DFT results

Crystal & Symmetry & System & experiment & Functional & Remark & Result \\
\hline
hexagonal La2O3 & P-3m1 & - & band gap 5.4 eV & EV93 & - & calculated widest gap near the Fermi level 4.068 eV; calculated gap between filled and empty levels 4.068 eV \\
InGa$_5$Sb$_6$ & P3m1 & - & - & HSE06 hybrid DFT & - & calculated widest gap near the Fermi level 0.432 eV; calculated gap between filled and empty levels 0.432 eV \\
RbKAgP & P2$_1$/m & neutral silver vacancy, 32-atom cell & - & r2SCAN meta-GGA & - & calculated widest gap near the Fermi level 1.416 eV; calculated gap between filled and empty levels 0.000 eV \\
Ga2Se2Te & Cc & neutral Te vacancy, 40-atom cell & - & HSE06 hybrid DFT & - & calculated widest gap near the Fermi level 1.682 eV; calculated gap between filled and empty levels 1.682 eV \\
tetragonal zircon BiVO$_4$ & I4$_1$/amd & substitutional erbium impurity at the bismuth site, 1 in 6 & - & HSE06 hybrid DFT & doubtful & calculated widest gap near the Fermi level 3.302 eV \\
Ba$_2$F$_2$BrI & P4mm & substitutional sulfur impurity at the bromine site, 1 in 4 & - & HISS & doubtful & calculated widest gap near the Fermi level 2.811 eV \\
MgCdZn4Te6 & P3m1 & - & - & DFT-LDA & - & calculated widest gap near the Fermi level 0.756 eV; calculated gap between filled and empty levels 0.756 eV \\
scheelite-type YVO$_4$ & - & substitutional palladium impurity at the vanadium site, 1 in 8 & undoped YVO4 (I41/amd): band gap 3.7 eV (host lattice of activated phosphor) & r2SCAN+rVV10 & doubtful & calculated widest gap near the Fermi level 0.695 eV \\
MgCd3Sn2O6 & Pm & - & - & HSE06+D3 & - & calculated widest gap near the Fermi level 1.327 eV; calculated gap between filled and empty levels 1.327 eV \\
M-type LuTaO$_4$ & C2/c & substitutional calcium impurity at the tantalum site, 1 in 4 & - & HSE06 hybrid DFT & - & calculated widest gap near the Fermi level 3.187 eV; calculated gap between filled and empty levels 0.258 eV; net spin moment of the cell 3 μB; largest spin moment on one atom 0.704 μB \\
A-site-ordered perovskite YMn3Al4O12 & - & germanium substitutional on manganese (Ge_Mn), 1 in 6 & - & HSE06 hybrid DFT & not the ground state; doubtful & calculated widest gap near the Fermi level 1.813 eV \\
MgHg$_3$Zn$_2$S$_6$ & Cm & neutral sulfur vacancy (next to 3 Hg and 1 Zn), 36-atom cell & - & HSE12 & - & calculated widest gap near the Fermi level 2.500 eV; calculated gap between filled and empty levels 2.500 eV \\
Mg$_2$Si & Fm$\bar{3}$m & - & band gap 0.77 eV (antifluorite, 0 K) & HSE06@PBE & - & calculated widest gap near the Fermi level 0.609 eV; calculated gap between filled and empty levels 0.609 eV \\
tetragonal SrMoO$_4$ & - & - & - & HSE06 hybrid DFT & - & calculated widest gap near the Fermi level 5.247 eV; calculated gap between filled and empty levels 5.247 eV \\
InGaSe$_3$ & P2$_1$/m & - & - & rVV10 & - & calculated widest gap near the Fermi level 0.295 eV; calculated gap between filled and empty levels 0.295 eV \\
AgAlTe$_2$ & I$\bar{4}$2d & - & band gap 2.27 eV & HSE06 hybrid DFT & - & calculated widest gap near the Fermi level 2.088 eV; calculated gap between filled and empty levels 2.088 eV \\
alpha-Ga2O3 & R-3c & - & band gap 5.1 eV (α, corundum) & DD-PBE0 & - & calculated widest gap near the Fermi level 5.330 eV; calculated gap between filled and empty levels 5.330 eV \\
CsSrCO$_3$F & Amm2 & - & - & LC-ωPBE & - & calculated widest gap near the Fermi level 11.56 eV; calculated gap between filled and empty levels 11.56 eV \\
KICl$_2$ & R$\bar{3}$m & - & - & M05-2X & - & calculated widest gap near the Fermi level 6.314 eV; calculated gap between filled and empty levels 6.314 eV \\
Ac2FeN3 & Immm & - & - & HSE06 hybrid DFT & - & calculated widest gap near the Fermi level 0.867 eV; calculated gap between filled and empty levels 0.867 eV; largest spin moment on one atom 2.822 μB \\
Al$_6$P$_2$As$_3$Sb & Pm & - & - & optB88-vdW & - & calculated widest gap near the Fermi level 0.900 eV; calculated gap between filled and empty levels 0.900 eV \\
Ca$_3$GeN$_3$ & R$\bar{3}$ & substitutional carbon impurity at the nitrogen site, 1 in 12 & - & RS-DDH & doubtful: the run may have ended in a false, metastable or unconverged electronic or spin state & calculated widest gap near the Fermi level 0.815 eV; calculated gap between filled and empty levels 0.000 eV; net spin moment of the cell 0.250 μB; largest spin moment on one atom 0.064 μB \\
BeCu$_2$SnTe$_4$ & I$\bar{4}$ & - & - & PBE0 & - & calculated widest gap near the Fermi level 1.563 eV; calculated gap between filled and empty levels 1.563 eV \\
La$_3$MoO$_6$ & R$\bar{3}$ & neutral interstitial hydrogen atom, 40-atom cell & - & mBEEF & not the ground state & calculated widest gap near the Fermi level 1.617 eV; calculated gap between filled and empty levels 1.617 eV \\